## triclinic ordered Cd₀.₈Hg₀.₂Se₀.₂Te₀.₈ [P1]
PBEsol results
energy of mixing from Cd5SeTe4 and Hg5SeTe4 in the I-4 structure: 3.694 meV/atom